Task: estimate the HSE result for the (10-10) surface of hexagonal Sc2Mn3Ge (P63/mmc) (4.2 Å film).
Answer: theoretical E_gap 0.00 eV

Q: What does r²SCAN give for the (010) surface of Sc6SiTe5 (C2/m) (18.3 Å film)?
A: The theoretical E_gap is 0.00 eV.